Calculated properties

[DFT (PBEsol)] Na2FeH4 (space group I4/mmm, No. 139) (remark: doubtful): single-crystal elastic constant C11 = 95.83 GPa, single-crystal elastic constant C12 = 7.93 GPa, largest on-site spin moment = 0.959 μB, Hill-averaged Poisson ratio = 0.158, longitudinal sound speed in the polycrystalline material = 5.620 km s⁻¹, polycrystalline transverse sound velocity = 3.582 km s⁻¹
[MACE-MPA-0 (machine-learned potential)] Cu6NAsBi2 (space group Fm-3m, No. 225): single-crystal elastic constant C11 = 126.8 GPa, single-crystal elastic constant C12 = 54.89 GPa, single-crystal elastic constant C44 = -9.71 GPa
[MACE-MPA-0 (machine-learned potential)] PtTaF6 (space group Fm-3m, No. 225): single-crystal elastic constant C11 = 16.48 GPa, single-crystal elastic constant C12 = 58.54 GPa, single-crystal elastic constant C44 = -0.84 GPa
[EAM (force field)] WCo4Al3 (space group I4/mmm, No. 139): single-crystal elastic constant C11 = 178.6 GPa, single-crystal elastic constant C12 = 34.34 GPa, single-crystal elastic constant C13 = 105.2 GPa, single-crystal elastic constant C33 = 149.1 GPa, single-crystal elastic constant C44 = 59.66 GPa
[HSE06 hybrid DFT] Os6BSi2 (space group P-62m) (remark: doubtful: the cell is unstable against strain in DFT): single-crystal elastic constant C11 = 366.7 GPa, single-crystal elastic constant C12 = 474.0 GPa, single-crystal elastic constant C13 = 216.3 GPa, single-crystal elastic constant C33 = 676.4 GPa, single-crystal elastic constant C44 = 176.0 GPa
[MACE-MPA-0 (machine-learned potential)] Zr8Cr (space group I4/mmm, No. 139): single-crystal elastic constant C11 = 47.77 GPa, single-crystal elastic constant C12 = 130.2 GPa, single-crystal elastic constant C13 = 68.30 GPa, single-crystal elastic constant C33 = 100.7 GPa, single-crystal elastic constant C44 = 29.63 GPa
[PET-OMat-S (machine-learned potential)] Mn2AlZn (space group P4/mmm, No. 123): single-crystal elastic constant C11 = 235.7 GPa, single-crystal elastic constant C12 = 4.34 GPa, single-crystal elastic constant C13 = 113.9 GPa, single-crystal elastic constant C33 = 137.3 GPa, single-crystal elastic constant C44 = 110.6 GPa
[DFT (PBEsol)] USn (space group Pm-3m, No. 221) (remark: doubtful: the cell is unstable against strain in DFT): single-crystal elastic constant C11 = 54.62 GPa, single-crystal elastic constant C12 = 105.1 GPa, single-crystal elastic constant C44 = 47.68 GPa